Computed values

baddeleyite-type HfO2, pair made of a lanthanum atom occupying a hafnium lattice site and a lutetium atom occupying a hafnium lattice site (La_{Hf}–Lu_{Hf})
functional: r²SCAN
metastable (-/2-) thermodynamic transition level above the valence band edge: 0.48 eV